r2SCAN+rVV10 predicts that a surface O atom (bonded to Hf, and to Hf of the adsorbate; 0.1 Å above the adsorbate-free surface's top heavy atom) beside the adsorbed product of the step O-H* + O-Hf(OH)3* → (O)2Hf(OH)2* + H2O (earlier: HfCl4 binds at O-H and loses Cl as HCl, then H2O replaces the grafted group's Cl with OH, releasing HCl (three times)) on (-111)-oriented monoclinic HfO2 after surface hydroxylation (2.3 × 10¹⁴ terminal and 2.3 × 10¹⁴ bridging OH groups/cm²) (surface coverage 0.76 nm⁻²) (remark: the product may have lower forms) has a bond distance R(O–Hf) of 2.04 Å and a r(O_surf–Hf_ads) of 1.89 Å.